Formula, Symmetry, Functional, Result
C₁₁H₂₄BrNO₂, P1̄, r2SCAN+rVV10, magnitude of CQ(Br) 47.8 MHz; max. NQR freq. (Br) 24.0 MHz
BaVTe₃, Cmc2₁, r2SCAN+rVV10, magnitude of CQ(V) 1.62 MHz; max. NQR freq. (V) 0.340 MHz